First-principles data

RS-DDH gives Se substituting for Cl in ZnN4H8Cl2 (C2/m) (1 in 6) a calculated largest energy gap near the Fermi level of 3.287 eV, a calculated energy gap between occupied and unoccupied states of 2.965 eV, a net μ_spin per cell of 1 Bohr magnetons and a largest single-site spin moment (m_max) of 0.610 Bohr magnetons.